Computed values

Q: What does PBEsol+U give for B2CRh2Sm (I4/mmm)?
A: The total magnetic moment per atom is 0.86 μB per atom.

Q: What does GGA-PBEsol give for the (001) Co2Ni surface (I4_1/amd) (t_film = 10.3 Å)?
A: The total magnetic moment per atom is 1.37 μB per atom.